Co4Sc5Sb [P4/mmm], no spin
functional: DFT-PBEsol
density of states within about 0.4 eV of the Fermi level: 0.581 states/eV per atom
energy relative to the ferromagnetic start: 3.23 meV per Co atom

Au2PdNi3Ta2 [Ibam], Ibam order with 25% unlike pairs
functional: DFT (LDA)
density of states within about 0.4 eV of the Fermi level: 0.719 states/eV per atom

TaWMo2Se8 [Imm2]
functional: TM
density of states within about 0.4 eV of the Fermi level: 0.271 states/eV per atom

TaMoCN [P3m1], P3m1 order with 19% unlike pairs
functional: vdW-DF2
density of states within about 0.4 eV of the Fermi level: 0.428 states/eV per atom

MnFeCo3Ni3 [Cmmm]
functional: DFT-r2SCAN
density of states within about 0.4 eV of the Fermi level: 0.725 states/eV per atom
spin polarisation near the Fermi level: -50.72 %
largest spin moment on one atom: 3.275 μB

ordered TaReS3.5Te0.5 [P3m1]
functional: r2SCAN+D3(BJ)
density of states within about 0.4 eV of the Fermi level: 0.633 states/eV per atom

VAu2 [Cmcm], -1.5% uniaxial strain along [100]
functional: DFT-HSE06
remark: doubtful
density of states within about 0.4 eV of the Fermi level: 0.321 states/eV per atom
largest spin moment on one atom: 2.509 μB
energy relative to the unstrained cell: 1.658 meV/atom
uniaxial stress, positive in tension: -2.334 GPa

ordered Sc3Sn0.5Ge0.5S2 [C2/m], -2% uniaxial strain along [010]
functional: DFT-PBEsol
density of states within about 0.4 eV of the Fermi level: 0.580 states/eV per atom
energy relative to the unstrained cell: 0.893 meV/atom
uniaxial stress, positive in tension: -0.557 GPa